Simulation summary

Task: estimate the GGA-PBEsol result for monoclinic cadmium nitride (Cd3N2) in C2/m.
Answer: lowest optical phonon at the zone centre (negative if imaginary) 39.09 cm⁻¹